Crystal & Symmetry & Case & Functional & Remark & Result \\
\hline
C54 titanium disilicide & - & V(Ti)-mediated Au(Ti) diffusion, path: the lowest for long-range travel along one line & RPBE & not checked against measurements & migration energy barrier 4.08 eV \\
SiO2 (amorphous, low density) & - & one Ne atom, transition state with closest guest–host pair Ne···O at 2.95 Å, in one cell's bottleneck centred 2.93 Å from the nearest atom of the glass without the guest & r2SCAN+rVV10 & the glass is a bond-switching model; a lower path may be missing; the top is approximate, as no saddle converged & highest harmonic eigenfrequency of the guest with the glass immobilised 60 cm^-1; 2nd highest harmonic frequency from the guest-only partial Hessian 40 cm^-1 \\
cleavage of chlorine from surface-bound CoCl2, with CoCl and Cl both staying adsorbed, on CoSi2(111) terminated by silicon & - & - & harmonic transition-state theory on rev-vdW-DF2 & this method missed its lab check on barriers & decadic logarithm of the forward rate coefficient in s⁻¹ at 200 °C 10.2; decadic logarithm of the forward rate coefficient in s⁻¹ at 300 °C 10.6; decadic logarithm of the forward rate coefficient in s⁻¹ at 400 °C 10.9; log10(k_rev/s⁻¹) at 300 °C, per site at unit coverages 10.2; log10 of the reactive sticking coefficient at 300 °C 0.0 \\
rhodium (Rh) & Fm-3m, cubic & under (111)[-1-12] shear, all other stress components relaxed & r2SCAN & - & d(Rh–Rh) (most elongated Rh–Rh bond, shear strain γ = 0%) 2.687 angstrom; d(Rh–Rh) (most elongated Rh–Rh bond, shear strain γ = 1.4%) 2.696 angstrom; d(Rh–Rh) (most elongated Rh–Rh bond, shear strain γ = 3.5%) 2.711 angstrom; d(Rh–Rh) (most elongated Rh–Rh bond, shear strain γ = 7%) 2.739 angstrom; d(Rh–Rh) (most elongated Rh–Rh bond, shear strain γ = 10.5%) 2.774 angstrom; d(Rh–Rh) (most elongated Rh–Rh bond, shear strain γ = 14%) 2.814 angstrom \\
bare amorphous Al2O3 & - & O atom (bonded to 2 H, and to Al of the surface; donating an H bond to O) of intact adsorbed H2O, coverage 0.90 per nm² & r2SCAN ΔSCF on r2SCAN+rVV10 geometries & not checked against measurements; one small patch, and a learned potential made the glass; at best metastable, as a reacted form is lower & O 1s BE shift from O with 2 bonded H neighbors in H2O vapor 0.15 eV; ΔBE_initial(O 1s) vs. O bonded to 2 H in H2O(g) 2.04 eV; final-state component ΔE_final of the O 1s shift from O bonded to 2 H in H2O gas -1.89 eV \\
gas-phase reaction SnCl3(NH2) → SnCl2(NH2) + Cl & - & - & PBE0-D3(BJ) & - & bond-breaking enthalpy at 298 K 344.3 kJ mol⁻¹; reaction entropy ΔS_r (298 K, 1 bar) 133 J/(mol K) \\
a-InGaZnO4 (cooling rate 3 K/ps) & - & O atom (bonded to 2 In, 1 Ga and 1 Zn; 3.07 Å from the defect) at an O vacancy holding two H (charge 0; as two H on metals; the missing O was bonded to 2 In and 1 Ga; nearest metals Ga at 1.9 Å, In at 2.0 Å, In at 2.5 Å, Zn at 3.1 Å and Ga at 3.4 Å) & HSE06 on r2SCAN geometries & such values missed their lab check; a learned potential made the glass & ¹⁷O quadrupole coupling constant (C_Q) -2.06 MHz \\
Hf(NEtMe)4 adsorbed on bare monoclinic ZrO2(-111) & - & 0.75 intact molecules per nm² & r2SCAN+rVV10 & - & maximum adsorption-induced C–H bond length change 0.015 angstrom \\
bare (110) face of tungsten & - & reaction HfCpCl3 → Hf(C5H5)Cl2* + Cl* (HfCpCl3 = trichloro(cyclopentadienyl)hafnium) at a full inhibitor layer of butanethiol (bound by BuSH → C4H9* + S* + ½ H2; 2.7 per nm²), slab cell with a surface area of 1.48 nm² & optB88-vdW//r2SCAN+rVV10 & not checked against measurements; the inhibitors move aside, over an unknown barrier & reaction energy from the separated reactants to the adsorbed products -0.09 eV \\
a-InGaZnO (In:Ga:Zn = 5:1:6) & - & O atom (bonded to 2 In and 2 Zn at 1.99 to 2.15 Å) (the higher in coupling of 2 such), quenched structure 2, no defects & LAK on r2SCAN geometries & such values missed their lab check; a learned potential made the glass & ¹⁷O quadrupole coupling constant (C_Q) -2.29 MHz \\
Si0.5Ge0.5(100), with OH on each dimer's Si and H on its Ge, on alternate sides of the row & - & band of the Ge-H stretch of GeH bonded to Ge and two Si (mixed with the Ge-H stretch of GeH bonded to two Ge and Si; 2 modes per cell), A_cell = 1.2 nm² & r2SCAN+rVV10 & one random arrangement of the alloy & mean bond length ⟨r⟩ of the stretching bonds 1.544 angstrom; Cartesian IFC between the bonded atoms in the bond direction 14.7 eV/Å²; fraction of the band's vibrational character from the assigned motion 77 % \\
Cs2Cu5Se4 & Cmcm, orthorhombic & r²SCAN geometry, a < c < b setting & LAK + Boltzmann transport with a constant mean free path & the same calculation in r2SCAN missed its lab check; so anisotropic that a polycrystal's value can lie far from the mean; numerically unsure, as it hardly conducts in one direction & n_H(295 K) from the magnitude of the mean Hall coefficient 0.101 ×10²² cm⁻³ \\
gaseous Mo(NtBu)(NH2) & - & name: amido(tert-butylimido)molybdenum & binary-encounter-Bethe (BEB) theory on Hartree-Fock orbitals with an ωB97M-V threshold & not checked against measurements; Hartree-Fock's electronic state may differ from DFT's & Maxwellian-averaged ionization rate coefficient at an electron temperature of 2 eV 8.6e-16 m³/s; Maxwellian-averaged ionization rate coefficient at an electron temperature of 3 eV 5.3e-15 m³/s; Maxwellian-averaged ionization rate coefficient at an electron temperature of 5 eV 3e-14 m³/s; Maxwellian-averaged ionization rate coefficient at an electron temperature of 10 eV 1.4e-13 m³/s \\
orthorhombic (Pca2_1) Hf0.5Zr0.5O2(001) ferroelectric capacitor with W(110) electrodes at zero bias & - & 8 cation planes thick, ordered alloy, bcc W strained to fit the film, abrupt single-domain model, polarization counted from cubic fluorite, with 1/2 O added for each outermost cation at its top interface, polarized away from the top interface, planes counted from the interface that the polarization points away from & r2SCAN+rVV10 & not checked against measurements & Fermi-level density of states of cation layer 7 0.0079 per eV per cation; Fermi-level density of states of cation layer 8 0.21 per eV per cation \\
cleavage of hydrogen from surface-bound C2H4, with CH2CH and H both staying adsorbed, on RuAl(100) terminated by aluminum & - & - & harmonic transition-state theory on rev-vdW-DF2 & this method missed its lab check on barriers & decadic logarithm of the forward rate coefficient in s⁻¹ at 200 °C 1.8; decadic logarithm of the forward rate coefficient in s⁻¹ at 300 °C 3.7; decadic logarithm of the forward rate coefficient in s⁻¹ at 400 °C 5.1; log10(k_rev/s⁻¹) at 300 °C, per site at unit coverages 6.7; log10 of the reactive sticking coefficient at 300 °C -4.8 \\
removal of one hydrogen atom from an isolated SnH3Br molecule to leave SnH2Br & - & - & B2GP-PLYP-D3(BJ)//ωB97X-D3(BJ) & not checked against measurements & bond dissociation energy D_0 3.04 eV \\